the reaction COH* → CO* + H* on Si-terminated ZrSi2(021) (axes c < a < b); r2SCAN+rVV10//rev-vdW-DF2 (remark: not checked against measurements); ΔE_rxn (species adsorbed separately) -0.81 eV
glassy Zr2Al2O7, reaction Zr-O + NH3 → Zr-NH2 + H-O of one molecule with one Zr-O bond, for one 2.17 Å bond chosen as representative, with 7 O around the Zr under attack and 1 Al plus 2 Zr around the leaving O, at 97° and 107° to the bond; rev-vdW-DF2 on r2SCAN+rVV10 geometries (remark: the same calculation in r2SCAN+rVV10 missed its lab check on reaction energies; a learned potential made the glass; other bonds change too; the search is unsure in glasses with a metal; the attacked bond doesn't fully break); energy change on reaction, starting from the free gas and the gas-free glass (negative when favoured) 2.71 eV
AlBr–H bond-breaking step AlHBr* → AlBr* + H* on Al-terminated D023-ZrAl3(110); rev-vdW-DF2 (remark: this method puts whole depositions too far uphill); ΔE_rxn (species adsorbed separately) 0.10 eV
5-fold site on the ScF3(100) surface, ligand transfer F* + AlCl(CH3)2 → CH3* + AlFCl(CH3), which hands CH3 to a top Sc atom (originally bonded to 5 F; already with 1 CH3 in place of as many F), cell area 1.62 nm²; r2SCAN+rVV10 (remark: not checked against measurements; other bonds change too; the product has a lower form); E_rxn, isolated reactants to isolated products 1.80 eV; desorption energy of the gaseous reaction product 2.30 eV
CH3C(CH3)CH3* → CH3C(CH2)CH3* + H* on Si-terminated tetragonal WSi2(112) with 14.5 preadsorbed Si atoms/nm², A = 1.24 nm²; RPBE//rev-vdW-DF2 (remark: not checked against measurements; the surface itself rearranges; the layer rearranges into a lower form than its reference; an adsorbed state may be short-lived; the search may have missed a lower arrangement of the layer); ΔE_rxn (species adsorbed separately) -0.30 eV
bond scission of adsorbed Al(CH2CHCH2)(C2H5)2 that gives Al(CH2CHCH2)(C2H5)* and C2H5* on the Al-terminated (100) surface of NiAl; RPBE//rev-vdW-DF2 (remark: this method puts whole depositions too far uphill); ΔE_rxn (species adsorbed separately) -1.01 eV
Ge(110), with one H on each top Ge atom, etch step F2(g) → 2 F (together on the site's own Ge), with the surface's Ge-Ge (the named bond) and Ge-F parted, and Ge-F formed (the first reaction of F2 near the Ge-Ge back bond of (*Ge)(*GeH)2GeF), 1.36 nm² cell; HSE06-D3(BJ)//r2SCAN+rVV10 (remark: not checked against measurements); ΔE (separated reactants → product) -5.93 eV
elementary step HCOOH* → CHOH* + O* on the Ru(0001) surface precovered by 1.9 chd nm⁻², 1.59 nm² cell, chd: 1,3-cyclohexadiene; rev-vdW-DF2 (remark: not checked against measurements; an adsorbed state may be short-lived); ΔE_rxn (species adsorbed separately) -0.68 eV
the reaction BOC(CH3)(CHC(CH3)(O))* → acac* + B* on Pt(111), acac: acetylacetonate; optB88-vdW//rev-vdW-DF2 (remark: not checked against measurements); ΔE_rxn (species adsorbed separately) 1.44 eV
otherwise clean GaN(10-10), reaction OH* + H* → O* + H2(g) (elimination from an adsorbed fragment; the group's H leaves with the other site's H, and its O atom bonds to that site) at two bonded surface atoms (Ga-OH and N-H), 1.32 nm² cell; HSE06-D3(BJ)//r2SCAN+rVV10 (remark: not checked against measurements); reaction energy to the separated products 4.68 eV; ΔE(ads. products), pre-desorption reaction energy 4.47 eV; energy cost of desorbing the gaseous product from the surface 0.20 eV
Cl-terminated Si0.5Ge0.5(100)-(2×1) with one Cl per dimer atom, etch step (*Si)SiCl3 + *Ge-Cl → *Si-*Ge + SiCl4(g), where the two that stay were already bonded before the step (SiCl4 leaving, with a neighbour's Cl; once the site has reacted with 2 Cl2), cleaving the 2.46 Å bond of the Si initially bound to Cl (2.05, 2.05, 2.06 Å) and a second Si (2.46 Å), 1.22 nm² slab cell; HSE06-D3(BJ)//r2SCAN+rVV10 (remark: r2SCAN+rVV10 missed its lab check on desorption; includes the strain of a crowded layer; may include the relief of strain in an etched pit; one random arrangement of the alloy); reaction energy to separated products -0.71 eV
otherwise clean Si(001)-2×1 with rebonded SB steps, reaction SiCl3* → SiCl2* + Cl* (decomposition of an adsorbed fragment; the group's Cl moves to a surface Si atom that is two bonds from its site, and its Si atom bonds to a surface Si atom that is bonded to its site) at two neighbouring rebonded atoms at a step's foot (Si-SiCl3 and Si-Cl), 4.73 nm² cell; rev-vdW-DF2//r2SCAN+rVV10 (remark: not checked against measurements; a bare dimer is flat rather than buckled in some state; its electronic state is in doubt; the steps were kept buckled, though a level form with spins is lower in some methods); reaction energy -0.55 eV; reaction energy to the product, at the best site found -0.44 eV